First-principles data

[PBE] Ba2LaCuTe4 [I-42d]: total magnetic moment per atom = 0.00 μB per atom
[r2SCAN] Ti4Ni3Rh [Im-3m]: total magnetic moment per atom = 0.00 μB per atom
[PBE] CaLaCrO4 [Aem2]: total magnetic moment per atom = 0.00 μB per atom
[r2SCAN] TiMo2Mn4Al [R-3m]: total magnetic moment per atom = 0.00 μB per atom
[r²SCAN+rVV10] Cs2BeSiO4 [Cm]: total magnetic moment per atom = 0.00 μB per atom
[r2SCAN] LiMn6Ge6 [P6/mmm] (remark: the magnetic order is undecided): total magnetic moment per atom = 1.10 μB per atom
[r²SCAN+D4] CHN2Cl2 [P-1]: total magnetic moment per atom = 0.00 μB per atom
[r2SCAN] K2NiSb2 [Cmcm]: total magnetic moment per atom = 0.00 μB per atom
[r2SCAN] Cu2ZnCl4 [I-42m]: total magnetic moment per atom = 0.00 μB per atom
[PBE] ErRhIrSi2 [P4/nmm] (remark: 4f moments left out): total magnetic moment per atom = 0.00 μB per atom
[r2SCAN] Pb3Tm4O9 [R3] (remark: 4f moments left out): total magnetic moment per atom = 0.00 μB per atom
[optB86b-vdW] orthorhombic CsAgCl2: total magnetic moment per atom = 0.00 μB per atom